DFT results

compound; case; method; remark; result
gaseous InCl3(thf); name: trichloro(tetrahydrofuran)indium; binary-encounter-Bethe (BEB) theory on Hartree-Fock orbitals with an ωB97M-V threshold; not checked against measurements; "peak total electron-impact ionization cross section 23.3 Å²; electron energy at the peak of the ionization cross section 78 eV"
gaseous Mo(NtBu)(OH)2; name: (tert-butylimido)dihydroxomolybdenum; binary-encounter-Bethe (BEB) theory on Hartree-Fock orbitals with an ωB97M-V threshold; "not checked against measurements; Hartree-Fock's electronic state may differ from DFT's; a ground state's spin is unsure"; "peak total electron-impact ionization cross section 20.8 Å²; electron energy at the peak of the ionization cross section 80 eV"
gaseous B(OiPr); name: isopropoxoboron; binary-encounter-Bethe (BEB) theory on Hartree-Fock orbitals with an ωB97M-V threshold; not checked against measurements; "peak total electron-impact ionization cross section 10.6 Å²; electron energy at the peak of the ionization cross section 78 eV"
gaseous Y(EtCp)2; name: bis(ethylcyclopentadienyl)yttrium; binary-encounter-Bethe (BEB) theory on Hartree-Fock orbitals with an ωB97M-V threshold; "not checked against measurements; Hartree-Fock's electronic state may differ from DFT's"; "peak total electron-impact ionization cross section 36.7 Å²; electron energy at the peak of the ionization cross section 70 eV"
gaseous IrMeF; name: fluoro(methyl)iridium; binary-encounter-Bethe (BEB) theory on Hartree-Fock orbitals with an ωB97M-V threshold; "not checked against measurements; Hartree-Fock's electronic state may differ from DFT's; a ground state's spin is unsure"; "peak total electron-impact ionization cross section 9.51 Å²; electron energy at the peak of the ionization cross section 84 eV"
gaseous CH2FCN; name: fluoroacetonitrile; binary-encounter-Bethe (BEB) theory on Hartree-Fock orbitals with an ωB97M-V threshold; its ionization threshold is unsure; peak total electron-impact ionization cross section 5.97 Å²
gaseous Li(OAc); name: (acetato)lithium; binary-encounter-Bethe (BEB) theory on Hartree-Fock orbitals with an ωB97M-V threshold; not checked against measurements; "peak total electron-impact ionization cross section 8.69 Å²; electron energy at the peak of the ionization cross section 86 eV"
gaseous In(EtCp)Me2; name: (ethylcyclopentadienyl)dimethylindium; binary-encounter-Bethe (BEB) theory on Hartree-Fock orbitals with an ωB97M-V threshold; not checked against measurements; "peak total electron-impact ionization cross section 26.4 Å²; electron energy at the peak of the ionization cross section 74 eV"
gaseous Pt(MeCp)Me; name: methyl(methylcyclopentadienyl)platinum; binary-encounter-Bethe (BEB) theory on Hartree-Fock orbitals with an ωB97M-V threshold; "not checked against measurements; Hartree-Fock's electronic state may differ from DFT's; a ground state's spin is unsure"; "peak total electron-impact ionization cross section 22.9 Å²; electron energy at the peak of the ionization cross section 74 eV"
gaseous BHF; name: fluorohydridoboron; binary-encounter-Bethe (BEB) theory on Hartree-Fock orbitals with an ωB97M-V threshold; not checked against measurements; "peak total electron-impact ionization cross section 3.17 Å²; electron energy at the peak of the ionization cross section 88 eV"
gaseous IrCl(CO)3; name: tricarbonylchloroiridium; binary-encounter-Bethe (BEB) theory on Hartree-Fock orbitals with an ωB97M-V threshold; "not checked against measurements; Hartree-Fock's electronic state may differ from DFT's"; "peak total electron-impact ionization cross section 15.8 Å²; electron energy at the peak of the ionization cross section 85 eV"
gaseous AlMe(NEtMe); name: (ethylmethylamido)(methyl)aluminium; binary-encounter-Bethe (BEB) theory on Hartree-Fock orbitals with an ωB97M-V threshold; not checked against measurements; "peak total electron-impact ionization cross section 16.7 Å²; electron energy at the peak of the ionization cross section 70 eV"